## wz-GaN with a cation-site La concentration of 41.7%, zero pressure, one Ga₂₈La₂₀N₄₈ SQS
r²SCAN+rVV10 results
cell volume per cation: 29.98 Å3
c/a ratio: 1.589
mean u parameter: 0.3809

## monoclinic (P21/c) Hf0.5Zr0.5O2 with Al on 6.25% of the cation sites and compensating vacancies on 1.56% of the O sites, clamped to the polar phase's (001) plane at +3% biaxial strain, in its own lowest orientation, one quasi-random Hf15Zr15Al2O63 cell
r²SCAN+rVV10 results
cell volume per cation: 34.97 Å3
mean in-plane stress (tensile positive): 4.1 GPa

## wz-GaN with a cation-site Sc concentration of 33.3%, film orientation (0001), +1% biaxial strain, Ga₃₂Sc₁₆N₄₈ simulation cell, one quasi-random structure
r²SCAN+rVV10 results
cell volume per cation: 24.68 Å3
c/a ratio: 1.541
mean u parameter: 0.3913
mean in-plane stress (tensile positive): 2.8 GPa

## W-doped polar orthorhombic (Pca2_1) Hf₀.₅Zr₀.₅O₂ with W on 12.5% of the cation sites and compensating vacancies on 6.25% of the cation sites, unstressed, one Zr₁₄Hf₁₂W₄O₆₄ SQS, uniform polarization inversion, SA-type oxygen displacement across the cation planes, Pbcm structure on the path
r²SCAN+rVV10 results
remark: the polar phase is strongly distorted; the band's highest image may be no saddle
V_TS per cation: 32.76 Å3
calculated band gap E_g (at the transition state): 2.3 eV

## Hf₀.₅Zr₀.₅O₂:Al,F (Pbcn, Al cation fraction 12.5%, F anion fraction 6.25%), zero pressure, one Hf₁₄Zr₁₄Al₄O₆₀F₄ SQS
r²SCAN+rVV10 results
cell volume per cation: 33.61 Å3

## t-phase ZrO₂ (P42/nmc) with 6.25% Gd (cation-site basis) and 1.56% compensating O vacancies (O-site basis), -3% biaxial strain relative to the polar phase's (001) plane, lowest-energy orientation for this phase, one Zr₃₀Gd₂O₆₃ SQS cell
r²SCAN+rVV10 results
cell volume per cation: 33.06 Å3
mean in-plane stress (tensile positive): -8.9 GPa

## wz-Al₀.₆₇Sc₀.₃₃N with a cation-site B concentration of 12.5%, zero pressure, one Al₂₆Sc₁₆B₆N₄₈ SQS
r²SCAN+rVV10 results
cell volume per cation: 22.22 Å3
c/a ratio: 1.510
mean u parameter: 0.4077

## wz-GaN with a cation-site In concentration of 33.3%, (0001) film, -2% biaxial strain, Ga₃₂In₁₆N₄₈ SQS cell, homogeneous polarization switching via the h-BN-like structure
r²SCAN+rVV10 results
V_TS per cation: 26.03 Å3
ratio of lattice constants c/a at the transition state: 1.785
calculated band gap E_g (at the transition state): 1.4 eV

## wurtzite GaN with Y on 16.7% of the cation sites, (0001) film at -2% biaxial strain, one quasi-random Ga40Y8N48 cell
r²SCAN+rVV10 results
cell volume per cation: 23.91 Å3
c/a ratio: 1.656
mean u parameter: 0.3749
mean in-plane stress (tensile positive): -7.0 GPa

## wz-AlN with a cation-site Sc concentration of 25%, (0001) layer, -2% biaxial strain, one quasi-random Al₃₆Sc₁₂N₄₈ structure, lowest polarization-inversion path found with no constraint on the path, 48 formula units
r²SCAN+rVV10 results
V_TS per cation: 22.38 Å3
ratio of lattice constants c/a at the transition state: 1.645
calculated band gap E_g (at the transition state): 3.9 eV

## zb-Al₀.₆₇Sc₀.₃₃N:Gd with Gd on 2.08% of cation sites, zero pressure, one Al₃₁Sc₁₆GdN₄₈ SQS
r²SCAN+rVV10 results
cell volume per cation: 23.55 Å3

## tetragonal (P42/nmc) ZrO2 with Sr on 6.25% of the cation sites and compensating vacancies on 3.12% of the O sites, clamped to the polar phase's (001) plane at -2% biaxial strain, in its own lowest orientation, one quasi-random Zr30Sr2O62 cell
r²SCAN+rVV10 results
cell volume per cation: 33.28 Å3
mean in-plane stress (tensile positive): -6.7 GPa

## wz-Al₀.₆₇Sc₀.₃₃N with a cation-site In concentration of 8.33%, stress-free, single Al₂₈Sc₁₆In₄N₄₈ special quasirandom structure, collective polarization reversal through the hexagonal-BN-like intermediate
r²SCAN+rVV10 results
V_TS per cation: 22.76 Å3
ratio of lattice constants c/a at the transition state: 1.287
calculated band gap E_g (at the transition state): 2.2 eV

## polar orthorhombic (Pca21) ZrO2 with Al on 6.25% of the cation sites and compensating vacancies on 1.56% of the O sites, (111) film at -1% biaxial strain, one quasi-random Zr30Al2O63 cell
r²SCAN+rVV10 results
remark: the polar phase is strongly distorted
cell volume per cation: 33.32 Å3
d_polar, anion average, referenced to fluorite sites: 0.211 Å
mean in-plane stress (tensile positive): -3.0 GPa

## antipolar o-Hf₀.₅Zr₀.₅O₂ (Pbca) with 6.25% Ga cation substitution compensated by 1.56% vacancies on the O sublattice, -1% biaxial strain relative to the polar phase's (001) plane, lowest-energy orientation for this phase, one Hf₁₅Zr₁₅Ga₂O₆₃ SQS cell
r²SCAN+rVV10 results
cell volume per cation: 32.84 Å3
mean in-plane stress (tensile positive): -2.6 GPa

## m-phase ZrO₂ (P21/c) with a silicon content of 6.25% of all cations, +2% biaxial strain relative to the polar phase's (111) plane, lowest-energy orientation for this phase, one Zr₃₀Si₂O₆₄ SQS cell
r²SCAN+rVV10 results
cell volume per cation: 33.97 Å3
mean in-plane stress (tensile positive): -0.6 GPa

## t-phase ZrO₂ (P42/nmc) with 6.25% Zn (cation-site basis) and 3.12% compensating O vacancies (O-site basis), zero pressure, one Zr₃₀Zn₂O₆₂ SQS
r²SCAN+rVV10 results
cell volume per cation: 33.42 Å3

## polar orthorhombic (Pca2_1) Hf₀.₅Zr₀.₅O₂, Y on 12.5% of cation sites, Ce on 6.25% of cation sites, compensating O vacancies on 3.12% of O sites, unstressed, one Hf₁₃Zr₁₃Y₄Ce₂O₆₂ SQS, uniform polarization inversion, SA-type oxygen displacement across the cation planes, Pbcm structure on the path
r²SCAN+rVV10 results
remark: the polar phase is strongly distorted; a more distorted form of the stress-free polar phase is lower
V_TS per cation: 34.21 Å3
calculated band gap E_g (at the transition state): 2.2 eV

## polar orthorhombic (Pca21) ZrO2 with Y on 6.25% of the cation sites and compensating vacancies on 1.56% of the O sites, (111) film at 0% biaxial strain, one quasi-random Zr30Y2O63 cell, uniform polarization reversal with the polar and spacer layers swapping roles
r²SCAN+rVV10 results
V_TS per cation: 34.19 Å3
calculated band gap E_g (at the transition state): 4.0 eV

## AlN:Mg,Hf (4.17 and 4.17 cat%, respectively), layered hexagonal structure with the layers fixed flat, zero pressure, one Al₄₄Mg₂Hf₂N₄₈ SQS
r²SCAN+rVV10 results
cell volume per cation: 19.91 Å3
c/a ratio: 1.256

## wz-Al₀.₇₅Sc₀.₂₅N with a cation-site Gd concentration of 12.5%, zero pressure, one Al₃₀Sc₁₂Gd₆N₄₈ SQS
r²SCAN+rVV10 results
cell volume per cation: 24.18 Å3
c/a ratio: 1.522
mean u parameter: 0.3974

## NaCl-type AlN with La substituting 4.17% of the cations, zero pressure, one Al₄₆La₂N₄₈ SQS
r²SCAN+rVV10 results
cell volume per cation: 17.42 Å3

## polar o-ZrO₂ co-doped on the cation sublattice with In (12.5%) and Ta (12.5%), stress-free cell, one SQS of composition Zr₂₄In₄Ta₄O₆₄, uniform +P to -P reversal, polar ↔ spacer layers
r²SCAN+rVV10 results
remark: another path to the same state is lower
V_TS per cation: 35.73 Å3
calculated band gap E_g (at the transition state): 4.5 eV

## Pca2₁ ZrO₂ with 6.25% Ce on the cation sites, 0% biaxial strain relative to the polar phase's (111) plane, lowest-energy orientation for this phase, one Zr₃₀Ce₂O₆₄ SQS cell
r²SCAN+rVV10 results
cell volume per cation: 34.41 Å3
mean in-plane stress (tensile positive): 0.2 GPa